DFT results

- Zr2AgSe4 [I41/amd, no. 141], tungsten at the zirconium position, 1 out of 8: r2SCAN (remark: doubtful: the average over energy may be far from the value at the Fermi level itself, and can even change the other way) density of states within about 0.4 eV of the Fermi level 0.217 states/eV per atom
- corundum-type Ti2O3 [R-3c, no. 167], hydrogen at the oxygen position, with 16.7% hydrogen: LDA (remark: doubtful: the average over energy may be far from the value at the Fermi level itself, and can even change the other way) density of states within about 0.4 eV of the Fermi level 0.505 states/eV per atom
- rutile VO2 [P42/mnm, no. 136], selenium at the oxygen position, 1 out of 16: mBEEF density of states within about 0.4 eV of the Fermi level 0.177 states/eV per atom, net spin moment of the cell 8 μB, largest spin moment on one atom 1.462 μB
- Co3PtPd [R3m, no. 160], neutral antisite platinum on the palladium sublattice, calculated in a cell of 35 atoms: PBEsol density of states within about 0.4 eV of the Fermi level 1.058 states/eV per atom, spin polarisation near the Fermi level -62.03 %, net spin moment of the cell 41.42 μB, largest spin moment on one atom 1.910 μB
- Ni3Pb [Pm-3m, no. 221]: HSE06 (remark: doubtful: the average over energy may be far from the value at the Fermi level itself, and can even change the other way) density of states within about 0.4 eV of the Fermi level 0.571 states/eV per atom
- Fe5GaAl2 [I4/mmm, no. 139], neutral antisite aluminum on the gallium sublattice, calculated in a cell of 32 atoms: r2SCAN (remark: doubtful: it relaxed to a cell whose proportions differ from the given one's by over 8%) density of states within about 0.4 eV of the Fermi level 0.668 states/eV per atom, spin polarisation near the Fermi level -43.85 %, net spin moment of the cell 47.31 μB, largest spin moment on one atom 2.727 μB
- Sr2PtZn7 [P-4m2], neutral Xe interstitial, 30-atom cell: HSE06 density of states within about 0.4 eV of the Fermi level 0.368 states/eV per atom
- FeCu2Al4 [I4/mmm, no. 139]: OFR2 density of states within about 0.4 eV of the Fermi level 0.491 states/eV per atom
- Ti2NbRu6Al3 [C2/m], neutral Ru vacancy (next to 4 Al, 2 Nb and 2 Ti), 24-atom cell: r2SCAN density of states within about 0.4 eV of the Fermi level 0.615 states/eV per atom
- LaY14Zr [P4/mmm, no. 123]: HSE06 density of states within about 0.4 eV of the Fermi level 1.352 states/eV per atom
- Mg5Au6Ga [C2/m, no. 12], neutral magnesium vacancy (next to 8 Au and 6 Mg), calculated in a cell of 24 atoms: revTPSS (remark: doubtful) density of states within about 0.4 eV of the Fermi level 0.313 states/eV per atom
- Y4Os2Ni2SiGe7 [Cm, no. 8]: HSE06 (remark: doubtful: this method may have relaxed the cell to another structure than the given one) density of states within about 0.4 eV of the Fermi level 0.361 states/eV per atom
- Rh2Al5 [P63/mmc, no. 194], cadmium at the aluminum position (next to 6 Al and 6 Rh), 1 out of 20: PBEsol density of states within about 0.4 eV of the Fermi level 0.250 states/eV per atom
- V [Im-3m], Mg substituting for V, 1 in 32: PBEsol density of states within about 0.4 eV of the Fermi level 1.502 states/eV per atom
- Ga2B5N6P [R3m, no. 160], carbon at the nitrogen position (site 1 of 6), with 16.7% carbon: r2SCAN+SOC density of states within about 0.4 eV of the Fermi level 0.112 states/eV per atom
- MnFeNi6 [P4/mmm, no. 123], cobalt at the nickel position (site 5 of 5), with 4.17% cobalt: PBEsol density of states within about 0.4 eV of the Fermi level 0.930 states/eV per atom, spin polarisation near the Fermi level -12.35 %, net spin moment of the cell 38.69 μB, largest spin moment on one atom 3.131 μB